Computed values

Mo₂PtTi₃ (110) (#123), thickness t = 8.9 Å; DFT-LDA; electron work function 4.26 eV
Au₂Ho (001) (#139), thickness t = 4.5 Å; PBEsol+U; electron work function 4.63 eV
MnP-type PtGe (Pnma), (110) surface, 9.4 Å film; WC; electron work function 4.66 eV
AlPd, (110) slab, about 10 Å thick, with zinc in place of the outermost aluminum; GGA-PBEsol; electron work function 4.37 eV